Simulation summary

Task: estimate the DFT-HSE06 result for the (100) surface of NiCu2Al [I4/mmm] (3.5 Å film).
Answer: density of states within about 0.2 eV of the Fermi level 0.433 states/eV per atom

Q: What does rev-vdW-DF2 give for the (001) surface of ScTiP [P4/nmm] (14.1 Å film)?
A: The density of states within about 0.2 eV of the Fermi level is 0.851 states/eV per atom.

Task: estimate the vdW-DF-cx result for a (11-20) film of CaCu2Al (about 10 Å thick, with Ga for the outermost Al).
Answer: density of states within about 0.2 eV of the Fermi level 0.553 states/eV per atom

Q: What does DFT-PBEsol give for a (10-10) thin film of Mg-Rh compound MgRh2 (about 13 Å thick, with Al for the outermost Mg)?
A: The density of states within about 0.2 eV of the Fermi level is 0.781 states/eV per atom.

Q: What does DFT-r2SCAN give for a 2D sheet of rhombohedral scandium indium selenide ScIn2Se4 [R-3m, #166] (2 layers)?
A: The density of states within about 0.2 eV of the Fermi level is 0.520 states/eV per atom.

Q: What does DFT (LDA) give for orthorhombic Ru-Ni-Al compound Ru3NiAl6(010) surface [Amm2, #38] (4.3 Å film) (remark: doubtful)?
A: The density of states within about 0.2 eV of the Fermi level is 0.706 states/eV per atom.

Task: estimate the DFT-r2SCAN result for tetragonal Mg-Sc-Pt compound MgSc5Pt4 [P4/mmm, #123] (remark: doubtful).
Answer: density of states within about 0.2 eV of the Fermi level 0.617 states/eV per atom

Q: What does TASK give for tetragonal W-Cr compound W8Cr [I4/mmm, #139]?
A: The density of states within about 0.2 eV of the Fermi level is 0.398 states/eV per atom.

Q: What does WC give for cubic hafnium germanide HfGe(001) surface [Fm-3m, #225] (5.4 Å film)?
A: The density of states within about 0.2 eV of the Fermi level is 0.376 states/eV per atom.

Q: What does r²SCAN+SOC give for tetragonal Ta-Mo compound TaMo8 [I4/mmm, #139]?
A: The density of states within about 0.2 eV of the Fermi level is 0.515 states/eV per atom.

Q: What does DFT-r2SCAN give for a (110) film of MnAu2Zn (about 9 Å thick, with Pt for the outermost Au)?
A: The density of states within about 0.2 eV of the Fermi level is 0.401 states/eV per atom, the spin polarisation near the Fermi level is -7.68 % and the largest spin moment on one atom is 4.447 μB.

Q: What does DFT-r2SCAN give for a (110) thin film of Ca-Sc-Au compound CaScAu4 (about 10 Å thick, with Ag for the outermost Au)?
A: The density of states within about 0.2 eV of the Fermi level is 0.595 states/eV per atom.

Q: What does r²SCAN+SOC give for tetragonal barium gold indium germanide BaAuIn2Ge [I4mm, #107]?
A: The density of states within about 0.2 eV of the Fermi level is 0.295 states/eV per atom.

Q: What does v2-sregTM give for tetragonal V-Ir compound VIr2(001) surface [I4_1/amd, #141] (17.3 Å film)?
A: The density of states within about 0.2 eV of the Fermi level is 0.886 states/eV per atom, the spin polarisation near the Fermi level is 22.13 % and the largest spin moment on one atom is 0.597 μB.

Task: estimate the DFT-HSE06 result for tetragonal Ca-Mg-Zn-Al compound CaMgZn2Al(100) surface [I-4m2, #119] (8.4 Å film).
Answer: density of states within about 0.2 eV of the Fermi level 0.479 states/eV per atom

Task: estimate the DFT-r2SCAN result for a (001) thin film of Sr-Mg-Zn compound SrMgZn (about 8 Å thick (on the ordered crystal's own axes), with Ba for the outermost Sr).
Answer: density of states within about 0.2 eV of the Fermi level 0.873 states/eV per atom

Task: estimate the DFT-PBEsol result for a (001) film of Sr3Au2Ge2 (about 14 Å thick (on the ordered crystal's own axes), with Ba for the outermost Sr).
Answer: density of states within about 0.2 eV of the Fermi level 0.889 states/eV per atom

Q: What does DFT-HSE06 give for orthorhombic La-Ir-Al compound LaIrAl(010) surface [Pnma, #62] (8.5 Å film)?
A: The density of states within about 0.2 eV of the Fermi level is 0.449 states/eV per atom.

Task: estimate the DFT-r2SCAN result for tetragonal Ca-Rh-Pt-Ga compound CaRhPtGa2(100) surface [P4/nmm, #129] (6.4 Å film) (remark: doubtful).
Answer: density of states within about 0.2 eV of the Fermi level 0.351 states/eV per atom

Task: estimate the DFT-HSE06 result for monoclinic gold oxide Au3O4(001) surface [P2_1/c, #14] (8.1 Å film).
Answer: density of states within about 0.2 eV of the Fermi level 0.405 states/eV per atom

Q: What does DFT-r2SCAN give for tetragonal Sc-Ta-Ga compound ScTaGa(100) surface [P4/nmm, #129] (9.7 Å film)?
A: The density of states within about 0.2 eV of the Fermi level is 0.824 states/eV per atom.

Q: What does DFT-HSE06 give for tetragonal Ag-Cu-Al compound AgCu2Al4 [I4mm, #107]?
A: The density of states within about 0.2 eV of the Fermi level is 0.298 states/eV per atom.

Task: estimate the DFT-HSE06 result for tetragonal Sr-Pd compound Sr2Pd(100) surface [I4/mcm, #140] (3.7 Å film).
Answer: density of states within about 0.2 eV of the Fermi level 0.538 states/eV per atom

Task: estimate the DFT-PBEsol result for hexagonal Ca-Cd-Pb compound CaCdPb(10-10) surface [P-62m, #189] (6.7 Å film) (remark: doubtful).
Answer: density of states within about 0.2 eV of the Fermi level 0.679 states/eV per atom

Task: estimate the optB88-vdW result for a (110) film of CaMgAuIn (about 12 Å thick (on the ordered crystal's own axes), with Zn for the outermost In) (remark: doubtful).
Answer: density of states within about 0.2 eV of the Fermi level 0.585 states/eV per atom

Q: What does DFT-r2SCAN give for cubic Zr-Au-Ga compound ZrAu2Ga(110) surface [Fm-3m, #225] (7.0 Å film) (remark: doubtful)?
A: The density of states within about 0.2 eV of the Fermi level is 0.635 states/eV per atom.

Task: estimate the HISS result for tetragonal barium ruthenium iridium germanide BaRuIrGe2(100) surface [I-4m2, #119] (17.1 Å film).
Answer: density of states within about 0.2 eV of the Fermi level 0.259 states/eV per atom

Task: estimate the DFT-PBEsol result for tetragonal magnesium yttrium sulfide MgY2S3(110) surface [I4/mmm, #139] (10.7 Å film).
Answer: density of states within about 0.2 eV of the Fermi level 0.354 states/eV per atom

Q: What does DFT (LDA) give for tetragonal Sc-Zr-In compound Sc5ZrIn4(110) surface [P4/mmm, #123] (7.0 Å film)?
A: The density of states within about 0.2 eV of the Fermi level is 1.180 states/eV per atom.

Q: What does vdW-DF3-opt2 give for hexagonal Y-Pd-In-Al compound Y3PdIn2Al3(10-10) surface [P-62m, #189] (18.5 Å film)?
A: The density of states within about 0.2 eV of the Fermi level is 0.535 states/eV per atom.

Q: What does DFT-HSE06 give for a (100) thin film of magnesium silicide Mg3Si2 (about 8 Å thick, with In for the outermost Mg)?
A: The density of states within about 0.2 eV of the Fermi level is 0.211 states/eV per atom.

Q: What does DFT-HSE06 give for a (0001) film of Cr3N2 (about 7 Å thick, with O for the outermost N)?
A: The density of states within about 0.2 eV of the Fermi level is 0.664 states/eV per atom.